| Crystal | Case | Method | Remark | Relaxation energy (charge -1, from the geometry of charge 0) [eV] |
|---|---|---|---|---|
| α-quartz silica | complex formed by a H interstitial defect and an Al-for-Si substitution, net spin 0 μB at charge 0 and 1 μB at charge -1 | r2SCAN meta-GGA | one charge is never the lowest (negative U); from an extrapolated curve; such values missed their lab check | 2.98 |